Calculated properties

With HSE06 on r2SCAN geometries, we obtain for a Ga atom (bonded to 4 O; 2.90 Å from the defect) at an O vacancy holding two H (charge 0; as two H on metals; the missing O was bonded to 2 In and 2 Zn; nearest metals In at 2.2 Å, In at 2.2 Å, Zn at 2.4 Å, Zn at 3.1 Å and Zn at 3.1 Å) in a-InGaZnO (In:Ga:Zn = 2:1:3) (remark: such values missed their lab check; a learned potential made the glass) a quadrupole coupling C_Q of ⁷¹Ga of 19.9 MHz. With harmonic transition-state theory on rev-vdW-DF2, we obtain for bond scission in Ta(CH3OH)(CH3O)2(NH2)* to give Ta(CH3O)2(NH2)* and CH3OH* on the N-terminated ε-TaN(10-11) slab (remark: this method missed its lab check on barriers) a log10 of the forward rate constant in s⁻¹ (200 °C) of 11.8, a log10 of the forward rate constant in s⁻¹ (300 °C) of 12.4, a log10 of the forward rate constant in s⁻¹ (400 °C) of 12.9 and a log10 of the backward rate constant in s⁻¹ (300 °C, per site at unit coverages) of 5.0. Calculations on a parallel bilayer of GaSe-type AlSe on ZrS2 in AbC CaaC stacking (site order bottom to top, uppercase = anion, coherently strained layers) with DFT (LDA) (remark: not checked against measurements) yield an energy relative to AbC AbbA stacking of 63.07 meV per unit cell, an interlayer spacing between the facing atomic planes of 3.533 Å and an electrostatic potential step (vacuum above minus below) of 236.1 mV. Calculations on outward hopping of atomic O at the Rh(111) facet (14.2 O/nm² adlayer (8/cell), weakest-bound atom, 2.15–4.3 Å deep → subsurface ≤ 2.15 Å deep, most stable site of each range, rest on the surface) with RPBE + harmonic transition-state theory on rescaled rev-vdW-DF2 geometries and vibrations (remark: not checked against measurements) yield a log10 of the rate constant in s⁻¹ (200 °C) of 1.4, a log10 of the rate constant in s⁻¹ (300 °C) of 3.5 and a log10 of the rate constant in s⁻¹ (400 °C) of 4.9. With RPBE//r2SCAN+rVV10, we obtain for the reaction Ba* + 2 F* + Ga(NMe2)3(g) → Ba vacancy + BaF(NMe2)(g) + GaF(NMe2)2(g) at a top Ba atom (originally bonded to 7 F) on (111) facet of BaF2 (cell area 1.48 nm²) (remark: r2SCAN+rVV10 missed its lab check on which materials etch) an overall reaction energy per atom removed of 5.08 eV. With r2SCAN on HSE06 geometries, we obtain for substitutional lithium in carbon (Fd-3m) (charge -1, spin 1, about Cs symmetry, nucleus: C with 4 C at 1.53 to 1.55 Å, 2.38 Å from the atom with the most spin, mean of 4 alike) a net spin on the atom (in its Voronoi cell) of 0.036 electrons. With PBEsol on HSE06 geometries, we obtain for fluorine on the oxygen site next to zirconium on the aluminum site in alpha-aluminum oxide (R-3c) (q = -1, S = 1/2, approximately C1 symmetry) a net spin on all the Al atoms of 0.17 electrons, a net spin on all the F atoms of 0.07 electrons, a net spin on all the O atoms of 0.22 electrons and a net spin on all the Zr atoms of 0.54 electrons. With harmonic transition-state theory on rev-vdW-DF2, we obtain for the reaction Ru(CH3CH)Cp(CO)2* → RuCp(CO)2* + CH3CH* on Ru(10-15) (remark: this method missed its lab check on barriers; an adsorbate's ring lies on the surface, and has nearly left its metal) a log10 of the backward rate constant in s⁻¹ (300 °C, per site at unit coverages) of -0.5. With DFT-PBEsol, we obtain for a single Co adatom on Ta(110) with Ni in a quarter of its top layer (remark: the adatom is metastable, as it's lower once it enters or rearranges the surface; the adatom is partly embedded, or the surface buckles under it; functionals disagree on its spin; the added element's arrangement is assumed) an energy change on exchange with a surface atom of -0.192 eV. Calculations on iron on the gallium site next to indium on the gallium site in wurtzite gallium nitride (charge +1, spin 2, about Cs symmetry, nucleus: Ga with 4 N at 1.93 to 1.96 Å, 3.22 Å from the atom with the most spin, mean of 2 alike) with DD-PBE0 on HSE06 geometries yield a quadrupole coupling eQVzz/h of ⁶⁹Ga of 9.40 MHz and a net spin on the atom (in its Voronoi cell) of 0.013 electrons. Calculations on Zn on Hf's site in HfSiO4 (I41/amd) (net spin 0 μB at charge 0 and 1 μB at charge -1, in a metastable form at charge -1) with HISS (remark: a lower electronic state was found; one charge is never the lowest (negative U); one vibration describes it poorly; from an extrapolated curve; such barriers missed their lab check, and real ones can be far lower) yield a classical capture barrier from the configuration-coordinate curves (electron capture at charge 0) of 0.07 eV. Calculations on the reaction Ni(Me-amd)2* → Ni(Me-amd)* + Me-amd* on Al/Ni-terminated NiAl(110) precovered with 1.8 CH3CH(CH2)CH3 per nm² (1.64 nm² cell, Me-amd: N,N'-dimethylacetamidinate) with rev-vdW-DF2 (remark: this method missed its lab check on clean surfaces' barriers; it binds differently on the clean surface) yield an energy of the transition state less that on the clean surface, both relative to the gas of 0.38 eV. With DFT-HSE06, we obtain for boron on the aluminum site next to a nitrogen vacancy in wurtzite aluminum nitride (spin magnetic moments of 0 and 1 μB in charge states +3 and +2, respectively) (remark: such barriers missed their lab check, and real ones can be far lower) a Marcus capture barrier (electron capture at charge +3) of 1.63 eV, a classical capture barrier from the configuration-coordinate curves (hole capture at charge +2) of 0.00 eV and a Marcus capture barrier (hole capture at charge +2) of 0.00 eV. Calculations on In on Ta's site in Aurivillius-phase SrBi2Ta2O9 (Cmc21) (in the growth that favours it most, with chemical potentials relative to the elements of -2.98 eV for In and -8.87 eV for Ta) with r2SCAN with HSE06 band edges (remark: not checked against measurements) yield a formation energy with Fermi level at valence band top (charge -2) of 4.67 eV and a formation energy with Fermi level in mid gap of 0.91 eV. With r2SCAN molecular dynamics, we obtain for one impact of a neutral 25 eV Ar atom on aminated monoclinic HfO2(001), with 3.8 bridging NH2 and 3.8 bridging OH per nm², after adding 3.8 HF per nm² (incident along the normal, on a line that passes 0.12 Å from F 0.3 Å above the top and 1.94 Å from Hf 0.8 Å below the top, slab at 0 K) (remark: one trajectory, not a mean) a greatest depth of the Ar (below the host's highest atom, negative above it) of -0.69 Å, a closest approach of the projectile to any F atom of 1.55 Å, a closest approach of the projectile to any H atom of 2.20 Å, a closest approach of the projectile to any Hf atom of 2.53 Å, a closest approach of the projectile to any N atom of 3.09 Å and a closest approach of the projectile to any O atom of 2.47 Å. With DFT-HSE06, we obtain for F on O's site next to W on Hf's site in HfZrO4 (Pc) (polar orthorhombic phase, Hf and Zr in alternate (001) planes, charge +1, spin 1, on the O site with 2 Hf and 1 Zr at a mean 2.11 Å, about C1 symmetry, nucleus: O with 1 W at 2.07 Å, 2 Zr at 2.14 to 2.26 Å and 1 Hf at 2.24 Å, 2.07 Å from the atom with the most spin) an isotropic ¹⁷O hyperfine coupling a of 0.13 MHz, an axial ¹⁷O hyperfine coupling b (A∥ = a + 2b) of 2.83 MHz, a quadrupole coupling eQVzz/h of ¹⁷O of -2.54 MHz, a field-gradient asymmetry η of 0.44, a net spin on the atom (in its Voronoi cell) of 0.063 electrons and a net p spin on the atom (in its PAW sphere) of 0.018 electrons. With r2SCAN+rVV10 on rev-vdW-DF2 geometries, we obtain for an ordered monolayer of the phosphonic acid C6H7O3P (R-PO(OH)2 → RPO3H* + ½ H2, R = phenyl) on bare Cu(110) surface (packing density 3.19 molecules/nm², 2 per supercell) (remark: not checked against measurements; a thicker slab binds a little more weakly) a reaction energy per molecule (from the uncoated surface and the gas, negative if favourable) of -2.50 eV. With ωB97M-V//ωB97X-D3(BJ), we obtain for gaseous TiH(iPr)3 (name: hydridotriisopropyltitanium) (remark: not checked against measurements) a vertical ionization energy of 8.31 eV, an adiabatic ionization energy (the cation is rearranged) of 5.57 eV, a vertical electron affinity of 0.42 eV, an adiabatic electron affinity of 0.99 eV and an anion vertical detachment energy of 1.27 eV. Calculations on aqueous scission of the Si-Si bond in Si(OH)2-Si by F⁻ together with NH4⁺ on the edge of a 10-atom silicon cage terminated with H, a cluster model of Si (100) (reactants plus 3 explicit H2O, preformed etchant complex conc. 1 M, associative mechanism) with r2SCAN-D4/SMD//B3LYP-D4 (remark: this method missed its lab check) yield a Gibbs energy of the reactant complex relative to the separated reactants (25 °C) of 3.1 kJ/mol, a Gibbs energy of the first transition state relative to the separated reactants (Si-F forms, 25 °C) of 35.2 kJ/mol, a Gibbs energy of the first intermediate relative to the separated reactants (adduct, 25 °C) of 21.9 kJ/mol, a Gibbs energy of the second transition state relative to the separated reactants (Si-Si breaks, 25 °C) of 28.4 kJ/mol, a Gibbs energy of the second intermediate relative to the separated reactants (with the bond broken and a new group on the center, 25 °C) of 10.7 kJ/mol and a Gibbs energy of the third transition state relative to the separated reactants (H transfer, 25 °C) of 9.2 kJ/mol. With r2SCAN+rVV10, we obtain for ZnEt2 adsorbed on bare monoclinic ZrO2(001) (adsorbed without dissociation, 0.93/nm²) (remark: the surface is metastable, as it has a lower form) a deformation energy of the surface of 0.60 eV, a deformation energy of the adsorbate of 0.88 eV, an interaction energy of the deformed adsorbate and surface of -3.35 eV and a nonlocal dispersion term of the adsorption energy of -0.58 eV. With DFT-r2SCAN, we obtain for an O atom (bonded to 3 Ga; 3.74 Å from the defect) at interstitial H (charge -1; as H on metal; nearest metals Ga at 1.5 Å, Zn at 2.0 Å, Ga at 3.0 Å, Ga at 3.3 Å and Ga at 3.3 Å) in amorphous GaZnO_x (Ga/Zn = 5/1) (remark: such values missed their lab check; a learned potential made the glass; usually not the lowest form at this charge; includes a lasting rearrangement of the glass) a quadrupole coupling C_Q of ¹⁷O of 5.22 MHz and a field-gradient asymmetry η of 0.15. Calculations on the reaction O-SiH3* + AcOH → O-SiH2(OAc)* + H2 (co-reactant's ligand exchange; following O-H* + SiH3(NiPr2) → O-SiH3* + HNiPr2; the grafted Si is bonded to one O of the surface) on low-cristobalite SiO2(101) carrying 4.9 single (Q³) SiOH groups per 100 Å² (simulation cell of area 1.63 nm²) with HSE06-D3(BJ)//r2SCAN+rVV10 with a CCSD(T) cluster correction (remark: not checked against measurements) yield an adsorption energy before reaction (negative if bound) of -0.85 eV, a reaction energy (from the separated reactants to the separated products) of -1.15 eV, a reaction energy (from the separated reactants to the adsorbed products, before desorption) of -1.19 eV and a desorption energy of the gaseous product of 0.04 eV. With r2SCAN+rVV10 on r2SCAN geometries, we obtain for one impact of a neutral 50 eV Ar atom on H/Si(100)-(2×1) (two H per dimer, one on each atom) (normal incidence, impact parameter 0.35 Å to H (1.4 Å above the top) and 0.28 Å to Si (at the top), slab at 0 K) (remark: not checked against measurements; not converged with the k-mesh; one trajectory, not a mean) a lasting energy change (of the relaxed slab and whatever left it, at rest, over the untouched slab and the free projectile) of 9.45 eV. With RPBE//rev-vdW-DF2, we obtain for the decomposition of surface-bound CH3CH2I to surface-bound CH3CHI and H on Mo(110) with 10.7 coadsorbed CO per nm² (A = 1.12 nm²) (remark: not checked against measurements; the layer rearranges into a higher form than its reference, and a lower one may exist; an adsorbed state may be short-lived) a reaction energy (each species adsorbed separately) of 1.63 eV.